- SrNiSi (P4/nmm), +1% biaxial strain in the (001) plane: hybrid DFT (HSE06) lowest optical phonon at the zone centre (negative if imaginary) 71.59 cm⁻¹